| Crystal | Symmetry | Case | Method | Calculated E$_{gap}$ [eV] |
|---|---|---|---|---|
| Mg$_{4}$ZnCdSe$_{6}$ | C2, #5 | - | TASK | 2.04 |
| Mg$_{3}$BeN$_{2}$O | P4/mmm, #123 | - | rVV10 | 1.20 |
| CrNbN$_{2}$ | Cm, #8 | - | OFR2 | 0.00 |
| AgScInAl | Pmmm, #47 | - | rSCAN | 0.00 |
| SnPd$_{2}$Te$_{3}$Se$_{3}$ | P3m1, #156 | - | HSEsol | 0.00 |
| Sc$_{6}$Ru$_{3}$Au$_{2}$ | Immm, #71 | - | GGA-PBEsol | 0.00 |
| Nb4TeS7 | P3m1 | +1.12% shear strain between [11-20] and [0001] | rev-vdW-DF2 | 0.00 |
| In$_{3}$GaAl$_{4}$SbAs$_{7}$ | Pm, #6 | - | HSE | 0.78 |